Computed values

NbV$_3$Ir$_4$ in I4/mmm, tetragonal / PET-OMAD-S (machine-learned potential) / enthalpy of formation -0.47 eV atom⁻¹